Calculated properties

crystal, space group, system, functional, remark, spin-up minus spin-down electron count in the atom's Voronoi cell [electrons], s-orbital spin population in the atom's PAW sphere [electrons], l = 1 component of the spin population in the atom's PAW sphere [electrons], atomic d spin population ρd (PAW sphere) [electrons], Nf↑ − Nf↓ in the atom's PAW sphere [electrons]
HfO2, Pca21, "C on O's site next to Y on Hf's site, charge 0, spin 1/2, on the O site with 4 Hf at a mean 2.18 Å, about C1 symmetry, nucleus: Y with 7 O at 2.16 to 3.00 Å and 1 C at 2.59 Å, part of the defect, 2.59 Å from the atom with the most spin", HSE06, the electron may be partly the host's own, 0.026, 0.002, 0.016, 0.021, 0.005